First-principles data

According to HSE06 on r2SCAN geometries, a Ga atom (bonded to 4 O; 2.95 Å from the defect) at interstitial H (charge +1; as a hydroxyl; nearest metals In at 2.7 Å, In at 2.7 Å, Ga at 2.9 Å, In at 3.6 Å and Ga at 4.0 Å) in reduced-density amorphous InGaZnO4 (ρ = 5.53 g cm⁻³) (remark: such values missed their lab check; a learned potential made the glass) has a ⁷¹Ga C_Q of 16.6 MHz. According to DFT-r2SCAN, a Ga atom (bonded to 4 O; 3.44 Å from the defect) at interstitial H (charge -1; as H on metal; nearest metals In at 1.9 Å, In at 2.3 Å, In at 2.9 Å, Ga at 3.1 Å and Ga at 3.4 Å) in non-crystalline In–Ga–Zn oxide with [In]:[Ga]:[Zn] = 10:1:1 (remark: such values missed their lab check; a learned potential made the glass; usually not the lowest form at this charge) has a ⁷¹Ga C_Q of -10.0 MHz and a η (EFG) of 0.48. According to LAK on r2SCAN geometries, a Ga atom (bonded to 4 O at 1.83 to 1.86 Å) (the 3rd highest in coupling of 3 such) in non-crystalline In–Ga–Zn oxide with [In]:[Ga]:[Zn] = 2:2:1 (pristine, quenched model 8) (remark: such values missed their lab check; a learned potential made the glass) has a ⁷¹Ga C_Q of -9.7 MHz. At the LAK on r2SCAN geometries level, a Ga atom (neighbours O at 1.87, 1.90, 1.93, 1.97 and 2.18 Å; nearest metal In at 2.94 Å; 2.25 Å from the defect) at interstitial H (charge +1; as a hydroxyl; nearest metals Ga at 2.3 Å, Zn at 2.4 Å, Zn at 2.5 Å, Zn at 2.6 Å and In at 3.1 Å) in non-crystalline In–Ga–Zn oxide with [In]:[Ga]:[Zn] = 1:1:2 (remark: such values missed their lab check; a learned potential made the glass) shows a ⁷¹Ga C_Q of 13.0 MHz and a η (EFG) of 0.46.